Relaxed structures from a DFT study of C on Al's site next to La on Al's site in Al2O3 (R-3c)

They can include metastable forms, forms that only their symmetry keeps from distorting, and reference structures, such as a clean host or a free molecule. Many lattices were held, and may come from another functional. Learned potentials proposed many of the starting structures, and made any amorphous part.

A supercell with the defect (30 Al, 1 C, 1 La and 48 O atoms, charge -2, net moment 1 μB), relaxed in r2SCAN:
80
Lattice="4.7596 8.2438 0 9.5191 0 0 4.7596 -2.7479 -8.6642" pbc="T T T"
Al 14.45 -0.058 -8.498
Al 9.511 0.047 -8.405
Al 16.634 4.167 -8.408
C 12.26 1.204 -8.042
La 11.876 3.957 -7.778
O 12.772 -0.095 -7.659
O 8.09 -2.353 -7.568
O 5.716 -1.44 -7.593
O 10.491 -1.293 -7.561
O 7.867 -0.068 -7.588
O 15.189 1.376 -7.632
O 9.932 1.586 -7.619
O 13.16 2.205 -7.62
O 7.861 2.778 -7.589
O 14.957 3.98 -7.604
O 17.311 5.69 -7.563
O 9.768 4.059 -7.544
Al 7.19 1.369 -6.723
Al 14.383 5.529 -6.698
Al 9.399 5.555 -6.67
Al 7.188 -1.325 -6.267
Al 11.864 -1.243 -6.221
Al 14.328 2.577 -6.196
Al 9.479 2.716 -6.235
O 13.483 4.175 -5.579
O 11.004 5.475 -5.516
O 4.015 -1.473 -5.408
O 8.809 -1.488 -5.361
O 6.431 0.084 -5.39
O 8.575 1.364 -5.383
O 6.425 2.613 -5.377
O 11.129 2.756 -5.45
O 15.735 5.501 -5.401
O 11.129 0.064 -5.324
O 13.48 1.336 -5.275
O 8.733 4.248 -5.324
Al 11.893 4.122 -4.568
Al 4.781 -0.026 -4.516
Al 9.535 0.006 -4.539
Al 7.103 4.109 -4.427
Al 11.913 1.371 -4.32
Al 7.142 1.366 -4.072
Al 14.297 5.527 -4.063
Al 9.452 5.466 -4.043
O 10.247 1.277 -3.296
O 12.614 2.846 -3.305
O 5.583 4.084 -3.341
O 10.46 4.131 -3.274
O 12.63 5.379 -3.302
O 10.276 6.936 -3.28
O 3.316 -0.04 -3.223
O 8.059 -0.005 -3.236
O 5.53 1.209 -3.202
O 7.853 2.828 -3.217
O 7.837 5.374 -3.185
O 14.989 6.985 -3.206
Al 4.755 2.725 -2.451
Al 9.522 2.727 -2.487
Al 11.913 6.855 -2.42
Al 7.127 6.857 -2.312
Al 11.906 4.072 -1.986
Al 4.734 -0.032 -1.927
Al 9.549 0 -1.931
Al 7.193 4.12 -1.465
O 3.991 3.979 -1.158
O 9.018 3.981 -1.198
O 6.234 5.605 -1.157
O 11.234 5.59 -1.153
O 1.659 -0.065 -1.12
O 6.387 -0.135 -1.065
O 4.054 1.478 -1.109
O 8.802 1.47 -1.098
O 6.17 2.667 -1.118
O 11.045 2.681 -1.137
O 8.681 6.773 -1.121
O 13.308 6.896 -1.102
Al 2.45 1.349 -0.287
Al 7.136 1.348 -0.262
Al 9.678 5.442 -0.301
Al 4.591 5.47 -0.254

A supercell with the defect (30 Al, 1 C, 1 La and 48 O atoms, charge -2, net moment 1 μB), relaxed in HSE06:
80
Lattice="4.7596 8.2438 0 9.5191 0 0 4.7596 -2.7479 -8.6642" pbc="T T T"
Al 14.454 -0.057 -8.499
Al 9.511 0.048 -8.402
Al 16.634 4.169 -8.406
C 12.272 1.197 -8.039
La 11.877 3.959 -7.779
O 12.772 -0.083 -7.661
O 8.088 -2.355 -7.568
O 5.715 -1.439 -7.593
O 10.492 -1.292 -7.559
O 7.867 -0.068 -7.589
O 15.186 1.379 -7.632
O 9.932 1.589 -7.622
O 13.153 2.201 -7.622
O 7.861 2.78 -7.592
O 14.957 3.979 -7.605
O 17.311 5.694 -7.562
O 9.771 4.06 -7.542
Al 7.191 1.37 -6.726
Al 14.381 5.528 -6.698
Al 9.399 5.556 -6.669
Al 7.188 -1.325 -6.267
Al 11.86 -1.248 -6.214
Al 14.327 2.575 -6.195
Al 9.48 2.718 -6.235
O 13.476 4.17 -5.591
O 11.129 2.756 -5.452
O 11.005 5.475 -5.521
O 4.014 -1.472 -5.41
O 8.81 -1.489 -5.361
O 6.432 0.083 -5.391
O 8.576 1.363 -5.387
O 6.425 2.612 -5.381
O 15.731 5.5 -5.401
O 11.13 0.063 -5.32
O 13.48 1.335 -5.272
O 8.732 4.25 -5.324
Al 11.891 4.122 -4.571
Al 4.782 -0.026 -4.515
Al 9.535 0.007 -4.539
Al 7.103 4.107 -4.422
Al 11.913 1.372 -4.32
Al 7.142 1.365 -4.074
Al 14.297 5.53 -4.059
Al 9.449 5.466 -4.04
O 10.247 1.277 -3.295
O 12.613 2.847 -3.307
O 5.577 4.083 -3.347
O 10.46 4.131 -3.277
O 12.629 5.378 -3.305
O 10.276 6.936 -3.281
O 3.318 -0.041 -3.22
O 8.06 -0.006 -3.237
O 5.531 1.209 -3.202
O 7.854 2.824 -3.224
O 7.835 5.377 -3.189
O 14.989 6.986 -3.203
Al 4.756 2.726 -2.455
Al 9.518 2.728 -2.493
Al 11.913 6.854 -2.422
Al 7.128 6.855 -2.313
Al 11.905 4.07 -1.987
Al 4.733 -0.033 -1.925
Al 9.55 0.001 -1.928
Al 7.192 4.121 -1.429
O 3.991 3.979 -1.16
O 9.019 3.982 -1.201
O 6.237 5.607 -1.15
O 11.235 5.589 -1.155
O 1.66 -0.067 -1.116
O 6.386 -0.135 -1.064
O 4.055 1.479 -1.108
O 8.801 1.471 -1.097
O 6.17 2.667 -1.116
O 11.045 2.681 -1.137
O 8.679 6.773 -1.116
O 13.308 6.897 -1.102
Al 2.452 1.349 -0.289
Al 7.135 1.347 -0.262
Al 9.681 5.443 -0.302
Al 4.587 5.47 -0.253

A supercell with the defect (30 Al, 1 C, 1 La and 48 O atoms, charge -2, net moment 1 μB), relaxed in PBEsol:
80
Lattice="4.7596 8.2438 0 9.5191 0 0 4.7596 -2.7479 -8.6642" pbc="T T T"
Al 14.443 -0.051 -8.497
Al 9.514 0.045 -8.406
Al 16.637 4.164 -8.403
C 12.254 1.198 -8.065
La 11.877 3.95 -7.778
O 12.755 -0.092 -7.654
O 8.086 -2.361 -7.573
O 5.714 -1.436 -7.59
O 10.487 -1.299 -7.563
O 7.866 -0.07 -7.589
O 15.183 1.386 -7.628
O 9.946 1.585 -7.614
O 13.141 2.19 -7.628
O 7.869 2.777 -7.582
O 14.95 3.971 -7.598
O 9.77 4.064 -7.557
O 17.309 5.691 -7.56
Al 7.192 1.366 -6.718
Al 14.381 5.527 -6.7
Al 9.403 5.557 -6.673
Al 7.187 -1.328 -6.266
Al 11.863 -1.243 -6.22
Al 14.329 2.579 -6.201
Al 9.48 2.72 -6.234
O 13.486 4.177 -5.578
O 11.138 2.755 -5.461
O 11.001 5.476 -5.515
O 4.014 -1.474 -5.405
O 8.808 -1.492 -5.363
O 6.433 0.086 -5.389
O 8.577 1.365 -5.377
O 6.428 2.615 -5.374
O 15.738 5.5 -5.399
O 11.126 0.07 -5.332
O 13.476 1.336 -5.281
O 8.737 4.247 -5.327
Al 11.895 4.122 -4.572
Al 4.781 -0.024 -4.517
Al 9.535 0.004 -4.54
Al 7.105 4.111 -4.431
Al 11.913 1.371 -4.318
Al 7.143 1.368 -4.066
Al 14.298 5.524 -4.061
Al 9.456 5.467 -4.042
O 10.253 1.275 -3.295
O 12.615 2.846 -3.307
O 5.591 4.084 -3.33
O 10.464 4.131 -3.278
O 12.629 5.378 -3.299
O 10.275 6.938 -3.277
O 3.312 -0.037 -3.224
O 8.062 -0.003 -3.233
O 5.529 1.205 -3.201
O 7.85 2.835 -3.206
O 7.837 5.372 -3.181
O 14.989 6.986 -3.206
Al 4.753 2.721 -2.453
Al 9.529 2.726 -2.489
Al 11.914 6.857 -2.419
Al 7.126 6.857 -2.31
Al 11.906 4.073 -1.982
Al 4.731 -0.033 -1.922
Al 9.55 0.001 -1.924
Al 7.193 4.116 -1.488
O 3.994 3.977 -1.155
O 9.031 3.986 -1.207
O 6.236 5.611 -1.156
O 1.659 -0.072 -1.109
O 6.385 -0.139 -1.063
O 4.052 1.478 -1.109
O 8.801 1.475 -1.095
O 6.162 2.659 -1.125
O 11.044 2.679 -1.138
O 11.24 5.593 -1.148
O 8.672 6.775 -1.114
O 13.309 6.899 -1.101
Al 2.447 1.347 -0.284
Al 7.132 1.349 -0.264
Al 9.674 5.446 -0.305
Al 4.599 5.47 -0.257

A supercell with the defect (30 Al, 1 C, 1 La and 48 O atoms, charge -2, net moment 1 μB), relaxed in RPBE:
80
Lattice="4.7596 8.2438 0 9.5191 0 0 4.7596 -2.7479 -8.6642" pbc="T T T"
Al 14.441 -0.052 -8.496
Al 9.515 0.046 -8.405
Al 16.636 4.163 -8.403
C 12.248 1.19 -8.064
La 11.875 3.956 -7.774
O 8.092 -2.36 -7.575
O 5.711 -1.437 -7.59
O 10.484 -1.296 -7.562
O 7.868 -0.066 -7.589
O 12.763 -0.099 -7.643
O 15.182 1.383 -7.627
O 9.954 1.583 -7.61
O 13.135 2.195 -7.624
O 7.867 2.775 -7.582
O 14.953 3.976 -7.597
O 9.768 4.069 -7.559
O 17.308 5.685 -7.559
Al 7.19 1.367 -6.717
Al 14.385 5.528 -6.699
Al 9.4 5.56 -6.671
Al 7.188 -1.327 -6.266
Al 11.863 -1.241 -6.22
Al 14.328 2.579 -6.199
Al 9.481 2.72 -6.233
O 13.489 4.175 -5.57
O 11.138 2.754 -5.462
O 11.005 5.478 -5.513
O 4.012 -1.472 -5.404
O 8.807 -1.488 -5.362
O 6.43 0.083 -5.39
O 8.58 1.367 -5.377
O 6.426 2.62 -5.374
O 15.743 5.501 -5.399
O 11.123 0.075 -5.341
O 13.476 1.333 -5.286
O 8.735 4.242 -5.327
Al 11.895 4.121 -4.57
Al 4.78 -0.024 -4.518
Al 9.537 0.005 -4.541
Al 7.105 4.112 -4.429
Al 11.914 1.37 -4.32
Al 7.143 1.369 -4.066
Al 14.297 5.522 -4.062
Al 9.455 5.467 -4.042
O 10.257 1.278 -3.295
O 12.617 2.841 -3.306
O 5.59 4.085 -3.327
O 10.461 4.129 -3.279
O 12.631 5.381 -3.299
O 10.277 6.934 -3.278
O 3.306 -0.037 -3.226
O 8.058 -0.003 -3.233
O 5.53 1.208 -3.203
O 7.85 2.832 -3.205
O 7.839 5.376 -3.183
O 14.993 6.983 -3.208
Al 4.753 2.72 -2.453
Al 9.528 2.726 -2.49
Al 11.913 6.857 -2.419
Al 7.126 6.857 -2.309
Al 11.906 4.073 -1.982
Al 4.73 -0.033 -1.923
Al 9.55 0 -1.926
Al 7.193 4.112 -1.487
O 3.992 3.98 -1.154
O 9.027 3.991 -1.21
O 6.236 5.606 -1.155
O 1.656 -0.069 -1.11
O 6.382 -0.136 -1.063
O 4.049 1.475 -1.111
O 8.798 1.471 -1.095
O 6.165 2.655 -1.127
O 11.046 2.68 -1.138
O 11.237 5.589 -1.147
O 8.674 6.777 -1.114
O 13.312 6.897 -1.103
Al 2.446 1.348 -0.286
Al 7.133 1.347 -0.263
Al 9.671 5.447 -0.303
Al 4.6 5.468 -0.255
